Computed values

[HSE06] HfTa3Nb2C6 in P3m1: DOS within ~0.4 eV of EF = 0.262 states/eV per atom
[PBEsol] Co-Ga compound CoGa2 in No. 123, -1% isotropic strain within the (110) plane: dimensionless electron–phonon coupling λel-ph = 0.350, conduction-electron mean free path at 300 K = 11.98 nm
[MACE-MPA-0 (machine-learned potential)] C1 N1 Ta1 W1 in No. 31 (remark: doubtful: it relaxed to a cell whose proportions differ from the given one's by over 8%): volume per atom = 11 Å³/atom
[SevenNet-0 (machine-learned potential)] half-Heusler TiIrSb, at 2 GPa: volume per atom = 19 Å³/atom
[r²SCAN-L] inverse Heusler Mn2NiGa in F-43m: net magnetization = 1.9 μB per atom
[r2SCAN] Heusler ScCu2In in Fm-3m, -1% biaxial strain in the (001) plane (remark: without LO-TO splitting): highest-frequency Γ mode without LO–TO splitting = 241 cm-1
[r2SCAN] SrZn2F6 in C2/m, +2.4% biaxial strain in the (001) plane, other dimensions held: ε(0) = 8
[r2SCAN] ordered LaAl0.5Ga0.5O3 in No. 148: ε(0) = 28
[LDA] Zr-Rh-Pd-Al compound ZrRhPdAl in No. 216: formation energy from the elements = -0.9 eV per atom
[r²SCAN+D3(BJ)] hafnium tin sulfide HfSnS4 in No. 10: volume per atom = 23 Å³/atom
[r2SCAN] strontium indium oxide SrIn2O4 in No. 11: average electronic part of the relative permittivity = 3.789, direction-averaged n(0) = 1.946
[LDA] Mn-Pt-Ag compound MnPtAg in No. 107: DOS within ~0.2 eV of EF = 0.631 states/eV per atom, mean Fermi velocity ⟨vF⟩ = 3.759 10⁵ m/s, spin polarization near the Fermi level = 8.40 %, largest atomic spin magnetic moment = 3.425 Bohr magnetons
[PET-OMAD-S+D3(BJ) (machine-learned potential)] ordered Mg0.25Hg0.25Zn0.5S in No. 115: volume per atom = 21 Å³/atom
[PET-OMat-S+D3(BJ) (machine-learned potential)] Bi4 Cl4 O1 S1 Se2 in No. 8, +1.5% axial strain in the [001] direction (remark: doubtful: it relaxed to a cell whose proportions differ from the given one's by over 8%): E(ε) − E(0) = 0.409 meV atom⁻¹, uniaxial normal stress (compression negative) = 0.275 GPa
[PBEsol] ruthenium silicide Ru3Si in No. 225, cell parameters taken from Fe3Si: lowest Γ-point phonon frequency excluding acoustic modes (imaginary reported as negative) = 177.1 cm-1
[MACE-MPA-0 (machine-learned potential)] sodium cadmium tin telluride Na2CdSnTe4 in No. 82: single-crystal elastic constant C44 = 7.98 GPa, isotropic Poisson ratio (VRH) = 0.363, longitudinal sound velocity vl (polycrystalline) = 2.398 km s⁻¹, polycrystalline shear wave velocity = 1.113 km s⁻¹, Debye temperature ΘD from the average sound velocity = 109.7 K